Calculated properties

Q: What does PBEsol give for a free-standing 0.46 nm diameter [110] nanowire of Co (Fm-3m) (4-atom repeat unit)?
A: The fraction of bulk bonds broken in the ideal cut (bond cutoff 2.94 Å) is 46 % and the proportion of under-coordinated atoms in the unrelaxed, as-cut geometry is 100 %.

Task: estimate the LDA on r2SCAN+rVV10 geometries result for a CoAl/HfO2/CoAl capacitor (polar Pca2_1 (001) film, (110) electrodes, short-circuited) (film: 8 cation layers, single domain, electrodes: CsCl-type CoAl strained to film, interfaces: abrupt, polarization reference: cubic fluorite) (remark: the same calculation in HSE06 missed its lab check; the electrode is strained by up to 7.3%).
Answer: conduction-band offset from the electrode Fermi level (P away from the interface) 1.41 eV, Φn (P pointing toward the interface) 2.25 eV, hole injection barrier at the electrode from which the polarization points away 2.96 eV and hole Schottky barrier height with polarization pointing toward the interface 2.12 eV